With r2SCAN+U shifted to the HSE06 gap, we obtain for monoclinic NH5FeP3O10 (C2/c, No. 15) an optical absorption edge at 1 μm⁻¹ (direct transitions only) of 4.23 eV, a calculated onset energy in excess of the band gap E_g of 0.05 eV, an optical absorption edge at 10 μm⁻¹ (direct transitions only) of 4.41 eV, an α_dir(589 nm) of 0.00 per μm and a η_max of an ideal 0.5 μm thick solar cell (direct transitions only) of 0.0 %.

With r2SCAN shifted to the HSE06 gap, we obtain for ZnNiOS (P63mc) an optical absorption edge at 1 μm⁻¹ (direct transitions only) of 2.88 eV, a calculated onset energy in excess of the band gap E_g of 0.06 eV, an optical absorption edge at 10 μm⁻¹ (direct transitions only) of 3.06 eV, an α_dir(589 nm) of 0.00 per μm and a η_max of an ideal 0.5 μm thick solar cell (direct transitions only) of 6.1 %.

Calculations on monoclinic Re2KO4F7 (P2/c, No. 13) with r2SCAN+rVV10 shifted to the HSE06 gap yield an optical absorption edge at 1 μm⁻¹ (direct transitions only) of 5.34 eV, a calculated onset energy in excess of the band gap E_g of 0.53 eV, an optical absorption edge at 10 μm⁻¹ (direct transitions only) of 5.88 eV, an α_dir(589 nm) of 0.00 per μm and a η_max of an ideal 0.5 μm thick solar cell (direct transitions only) of 0.0 %.

With r2SCAN+U shifted to the HSE06 gap, we obtain for monoclinic MnBiSr3O6 (P2_1/c, No. 14) an optical absorption edge at 1 μm⁻¹ (direct transitions only) of 3.35 eV, a calculated onset energy in excess of the band gap E_g of 0.47 eV, an optical absorption edge at 10 μm⁻¹ (direct transitions only) of 4.89 eV, an α_dir(589 nm) of 0.00 per μm and a η_max of an ideal 0.5 μm thick solar cell (direct transitions only) of 1.8 %.

With r2SCAN+rVV10 shifted to the HSE06 gap, we obtain for monoclinic Pu2GaCsCl8 (P2/m, No. 10) an optical absorption edge at 1 μm⁻¹ (direct transitions only) of 3.29 eV, a calculated onset energy in excess of the band gap E_g of 0.17 eV, an optical absorption edge at 10 μm⁻¹ (direct transitions only) of 5.51 eV, an α_dir(589 nm) of 0.00 per μm and a η_max of an ideal 0.5 μm thick solar cell (direct transitions only) of 1.3 %.

Calculations on Cs2AgH3 (C2/c) with r2SCAN shifted to the HSE06 gap yield an optical absorption edge at 1 μm⁻¹ (direct transitions only) of 3.21 eV, a calculated onset energy in excess of the band gap E_g of 0.36 eV, an optical absorption edge at 10 μm⁻¹ (direct transitions only) of 3.96 eV, an α_dir(589 nm) of 0.00 per μm and a η_max of an ideal 0.5 μm thick solar cell (direct transitions only) of 2.4 %.

Calculations on orthorhombic Y2GeO5 (Pnma, No. 62) with r2SCAN shifted to the HSE06 gap yield an optical absorption edge at 1 μm⁻¹ (direct transitions only) of 5.85 eV, a calculated onset energy in excess of the band gap E_g of 0.44 eV, an optical absorption edge at 10 μm⁻¹ (direct transitions only) of 6.45 eV, an α_dir(589 nm) of 0.00 per μm and a η_max of an ideal 0.5 μm thick solar cell (direct transitions only) of 0.0 %.

Calculations on orthorhombic ZrRb2F6 (Cmcm, No. 63) with r2SCAN shifted to the HSE06 gap yield an optical absorption edge at 1 μm⁻¹ (direct transitions only) of 8.27 eV, a calculated onset energy in excess of the band gap E_g of 0.11 eV, an optical absorption edge at 10 μm⁻¹ (direct transitions only) of 8.96 eV, an α_dir(589 nm) of 0.00 per μm and a η_max of an ideal 0.5 μm thick solar cell (direct transitions only) of 0.0 %.